Calculated properties

## pristine ruthenium (0001) substrate, surface Ru atom (bonded to 9 Ru, and to Pt of the adsorbate; level with the adsorbate-free surface's top heavy atom; one of 3 alike) beside intact adsorbed Pt(MeCp)Me3, adsorbate coverage of 0.99 per nm²
r2SCAN ΔSCF on r2SCAN+rVV10 geometries results
remark: its lab check passed, but had no case like this; partly dissociated, with a bond stretched by over 18%; at best metastable, as a reacted form is lower
core-level Ru 3d5/2 binding energy (from the Fermi level, calibrated to one measured line): 279.69 eV
core-level Ru 3d5/2 binding-energy shift (relative to the substrate's own line): -0.30 eV
initial-state part of the Ru 3d5/2 shift (relative to the substrate's own line): -0.24 eV
final-state (screening) part of the Ru 3d5/2 shift (relative to the substrate's own line): -0.06 eV